Calculated properties

Calculations on Fe2Ir3RhPt3 [Cm] with HSE06 (remark: not the ground state; doubtful) yield a V/N of 14.2 Å^3/atom.
Calculations on lithium orthotantalate (Li3TaO4) [C2/m] with PBEsol yield an E_form of -2.50 eV/atom.